DFT results

Pb2In2O5 (P4/mmm), lattice fixed to that of Ba2In2O5 / MS2 / theoretical VBM–CBM gap: 1.10 eV
BeCuGaSe3 (Cm) / mBEEF / theoretical minimum vertical band gap: 1.078 eV